Computed values

amorphous Zr2Al2O7, reaction Al-O + HCl → Al-Cl + H-O of one molecule with one Al-O bond, at one 1.78 Å bond picked for a low transition state, with the attacked Al bonded to 4 O, and the leaving O to 1 Al and 2 Zr at angles of 93° and 104° to the bond, in the product
functional: r2SCAN+rVV10
remark: a learned potential made the glass; other bonds change too; the molecule falls apart with no barrier; the attacked bond doesn't fully break
Bader charge on Al at the site of attack: 2.49 e
partial charge (Bader) on the leaving O: -1.46 e
q_Bader(Cl of the molecule): -0.80 e
net Bader charge on the transferring H: 0.64 e

amorphous Al3O3N, reaction Al-O + HCl → Al-Cl + H-O of one molecule with one Al-O bond, at one 1.81 Å bond picked for a low transition state, with the attacked Al bonded to 4 O and 1 N, and the leaving O to 3 Al at angles of 102° and 130° to the bond, before the molecule comes
functional: r2SCAN+rVV10
remark: a learned potential made the glass
Bader charge on Al at the site of attack: 2.49 e
partial charge (Bader) on the leaving O: -1.67 e